First-principles data

compound	case	theory	remark	E_pot relative to the resting slab plus the isolated projectile [eV]
clean (111) surface of platinum	one impact of a neutral 6.8 eV Xe atom, configuration of maximum force on the projectile, approach at 45° from perpendicular, extrapolated incoming path passing two first-layer Pt atoms at 0.89 and 1.11 Å, target temperature 0 K	r²SCAN	not checked against measurements; one trajectory, not a mean	3.35